Simulation summary

## Ba4Sn11OsO16 (space group No. 1)
HSEsol results
remark: the magnetic order is undecided
net spin moment: 0.06 μB/atom

## Er2FeGa8 (space group No. 123)
r2SCAN meta-GGA results
remark: 4f moments left out
net spin moment: 0.00 μB/atom

## ScGa3S6 (space group R-3)
r2SCAN meta-GGA results
net spin moment: 0.00 μB/atom

## cubic perovskite barium plutonate
r²SCAN+rVV10 results
net spin moment: 0.00 μB/atom

## VCoP (space group No. 62)
r²SCAN+rVV10 results
net spin moment: 0.00 μB/atom

## Bi3InTa4O16 (space group No. 3)
r²SCANh results
net spin moment: 0.00 μB/atom

## CaPd3P16F48 (space group No. 160)
r²SCAN+rVV10 results
remark: the magnetic order is undecided
net spin moment: 0.03 μB/atom

## Ti6GaC4 (space group Cmcm)
r2SCAN meta-GGA results
net spin moment: 0.00 μB/atom

## NaZn2GaTe4 (space group No. 121)
r²SCAN+rVV10 results
net spin moment: 0.00 μB/atom

## MgHgCd2S4 (space group I-42m)
HSE06+D3 results
net spin moment: 0.00 μB/atom

## Ni8Zn (space group No. 162)
r²SCAN+rVV10 results
net spin moment: 0.55 μB/atom

## MgMoO4 (space group P-1)
r2SCAN meta-GGA results
net spin moment: 0.00 μB/atom